Computed values

Within LDA, a parallel bilayer of BN midway between Ab Bc and Ab Ca stacking (under 4 GPa of vertical compressive stress, atomic planes lettered upward, capitals mark anions) (remark: not checked against measurements) is found to have an energy (enthalpy) relative to Ab Bc stacking of 10.18 meV per unit cell and an interlayer distance between facing atomic planes of 3.006 Å.